compound, functional, remark, thermodynamic threshold (T = 0 K) [eV]
dissociative electron capture by gaseous ZrF₂(NH₂) to give ZrF(NH₂)⁻ and atomic fluorine, ωB97M-V//ωB97X-D3(BJ), not checked against measurements, 6.22